Computed values

compound & space group & case & functional & result & observed \\
\hline
rhombohedral Ca$_2$PI & R$\bar{3}$m & - & LDA & calculated electronic band gap 1.3 eV & - \\
tetragonal rutile SnO$_2$ & - & +1% [001] uniaxial strain, lateral dimensions fixed & HSE06@PBE & calculated E$_g$ (direct) 2.575 eV & unstrained SnO2 (rutile, P42/mnm): band gap = 3.5 eV \\